crystal; symmetry; system; method; remark; formation energy [eV]
Pd4GaAl3; R3; neutral N_i defect, 32 atoms per supercell, pure elements as reference; DFT-PBEsol; doubtful; 2.01
MgSb2F8; -; neutral Sb vacancy in a sheet, 33-atom cell, from the pure elements; DFT-PBEsol; -; 5.90
Hf4ZrSe8Te2; -; neutral V_Se defect (site 8 of 8) in a sheet, 30 atoms per supercell, pure elements as reference; DFT-HSE06; doubtful: it includes the strain energy of another functional's geometry; 3.79
Ga8As7Sb; P3m1; neutral V_As defect (site 5 of 7), 48 atoms per supercell, pure elements as reference; PET-OMat-S (machine-learned potential); -; 2.92